- alpha-quartz O2Si, Zr–Sn defect pair (Zr(Si)–Sn(Si)), charge +1, spin 1/2, about C1 symmetry, nucleus: Si with 4 O at 1.61 to 1.62 Å, 4.73 Å from the atom with the most spin: HSE06 hybrid DFT (remark: the isotropic part lacks core polarization) principal ²⁹Si hyperfine value (smallest in size) 0.50 MHz, principal ²⁹Si hyperfine value (middle in size) 0.78 MHz, principal ²⁹Si hyperfine value (largest in size) 0.81 MHz
- the reaction Ni(Me-amd)2* → Ni(CH3NC(CH3)NCH2)(Me-amd)* + H* on Ni/Si-terminated NiSi(111) precovered with 2.6 Si per nm², 1.54 nm² cell, Me-amd: N,N'-dimethylacetamidinate: optB88-vdW//rev-vdW-DF2 (remark: the same calculation in rev-vdW-DF2 missed its lab check on clean surfaces' barriers; the saddle has no imaginary mode on a rigid slab; DFT didn't follow the whole path; it binds differently on the clean surface) energy of the transition state less that on the clean surface, both relative to the gas 2.09 eV
- cubic InP [F-43m, #216], Ti_In substitutional defect at a 90° Shockley partial with P core, Burgers vector 1/6⟨112⟩, line along ⟨110⟩, glide plane (111), core structure: glide set, with the double-period reconstruction, one defect per 16.7 Å of line: r2SCAN meta-GGA (remark: this method missed its lab check in Si) binding energy to the dislocation (positive if they attract, Fermi level 0.49 eV above the valence band) 0.15 eV, binding energy to the dislocation (positive if they attract, Fermi level 1.03 eV above the valence band) 0.46 eV
- baddeleyite-type HfO2, In–In defect pair (In(Hf)–In(Hf)), charge -1, spin 1/2, about C1 symmetry, nucleus: O with 3 Hf at 2.04 to 2.15 Å, 2.74 Å from the atom with the most spin: r²SCAN on HSE06 geometries (remark: this charge is never the stable one; in a test radical the isotropic part was over 25% off the all-electron value) isotropic ¹⁷O hyperfine coupling a -12.8 MHz, axial ¹⁷O hyperfine coupling b (A∥ = a + 2b) -11.4 MHz
- rutile GeO2 [P42/mnm, #136], Si–Ga defect pair (Si(Ge)–Ga(Ge)), lowest-energy configuration for each charge state: DD-r²SCAN (remark: the supercell may bias an open shell's anisotropy; not checked against measurements) slope of the formation energy with tensile biaxial strain in the (001) plane (charge +1, Fermi level at the valence band top) -33 meV/%, slope of the formation energy with tensile strain under uniaxial stress along [100] (charge +1, Fermi level at the valence band top) -9 meV/%
- clean rutile SnO2(110) slab, ordered monolayer of the carboxylic acid C13H26O2 (R-COOH → RCOO* + H*, R = dodecyl, H* on a surface anion), 1-molecule cell, 2.33 molecules/nm²: optB88-vdW on rev-vdW-DF2 geometries (remark: not checked against measurements; sensitive to the slab's thickness) reaction energy per molecule (from the uncoated surface and the gas, negative if favourable) -3.87 eV
- one Ag adatom on monolayer WSe2 stretched biaxially by 1.5%: DFT (PBEsol) (remark: the same calculation in r2SCAN+rVV10 missed its lab check on metal adatoms) adsorption energy from the free atom (negative if bound) -0.706 eV
- CO2 dissociation to CO + O on Ru(10-15) with 8.9 preadsorbed CO per nm², cell cross-section 1.35 nm^2: RPBE//rev-vdW-DF2 (remark: the layer rearranges into a higher form than its reference, and a lower one may exist; the search may have missed a lower arrangement of the layer; any barrier to entering the layer is left out) energy of the transition state relative to the gas-phase reactant 1.72 eV
- the reaction AlH2(dmap)* → AlH2* + dmap* on Al/Cu-terminated η2-CuAl(001) (axes b < c < a), dmap: 1-dimethylamino-2-propoxide: optB88-vdW//rev-vdW-DF2 (remark: the same calculation in rev-vdW-DF2 missed its lab check) activation barrier from the adsorbed reactant 1.69 eV, energy of the transition state relative to the gas-phase reactant -1.03 eV
- HfZrO4 [Pc], La on Zr's site, net spin 3 μB at charge +2 and 2 μB at charge +1: HSE06 hybrid DFT (remark: the same atoms are lower as another defect; the spin is unsure; from an extrapolated curve; such values missed their lab check) relaxation energy (charge +2, from the geometry of charge +1) 1.07 eV, Huang Rhys factor (charge +2, from the geometry of charge +1) 31
- SiMe3(NMe2) adsorbed on amorphous Si3N4 with 4.3 F and 4.3 NH per nm², molecular adsorption, coverage 0.86 nm⁻²: ωB97M-V//r²SCAN+rVV10 (remark: not checked against measurements; one small patch, and a learned potential made the glass; the surface is metastable, as it has a lower form) adsorption energy (negative if bound) -0.82 eV
- amorphous In-Zn oxide (In:Zn = 1:2), Zn atom (bonded to 3 O; 3.20 Å from the defect) at an O vacancy holding one H (charge -1; as H on metal; the missing O was bonded to 1 In and 3 Zn; nearest metals Zn at 1.9 Å, Zn at 2.1 Å, In at 2.3 Å, Zn at 2.4 Å and Zn at 2.8 Å): r2SCAN meta-GGA (remark: such values missed their lab check; a learned potential made the glass; it may ionize in a larger cell; metals trap two of the electrons, and in HSE06 such forms are almost never as stable as charge +1) quadrupole coupling C_Q of ⁶⁷Zn 51.8 MHz, field-gradient asymmetry η 0.06
- initially clean Si(111)-(2×2) adatom–rest-atom surface after adsorption of 1.3 I atoms per nm², 1.53 nm^2 surface supercell: r²SCAN+rVV10 (remark: a rebuilt layer, which a real surface needn't reach) number of broken back bonds in the cell 6
- aqueous conversion of [Fe(C4H5NO4)(H2O)3]⁺ (distorted octahedral, sextet, ligand bound by 1 amine N and 2 carboxyl O) to [Fe(C4H5NO4)(H2O)4]⁺ (capped trigonal prismatic, sextet, ligand bound by 1 amine N and 2 carboxyl O), balanced by liquid water; ligand, in any protonation state: iminodiacetate: PBE0-D3(BJ)/SMD//B3LYP-D4 with no outer waters (remark: not checked against measurements) standard Gibbs energy change at 25 °C 28.1 kJ/mol
- cubic O3Y2, He(i) diffusion, path: the lowest for long-range travel, charge 0: r2SCAN meta-GGA (remark: not checked against measurements) migration barrier at a hydrostatic volume change of -1.5% 0.880 eV, migration barrier at a hydrostatic volume change of +1.5% 0.821 eV, migration barrier at -2% biaxial strain in the (001) plane in the most favourable orientation 0.843 eV, migration barrier at +2% biaxial strain in the (001) plane in the most favourable orientation 0.776 eV, migration barrier at -1% strain under uniaxial stress along [110] in the most favourable orientation 0.842 eV, migration barrier at +1% strain under uniaxial stress along [110] in the most favourable orientation 0.819 eV
- Σ11 (113)[1-10] symmetric tilt grain boundary in L1₂ Al3Sc with Mo at the Sc site, solute coverage 0.9 atoms/nm²: PBEsol + Landauer transport (remark: the same calculation in r2SCAN missed its lab check on pure metals' clean boundaries; may not be converged) specific resistance added to the clean boundary's 0.040 fΩ m², specific resistance 1.75 fΩ m², mean electron reflection probability 50.2 %, Landauer conductance per area 0.2865 ×10¹⁵ S/m²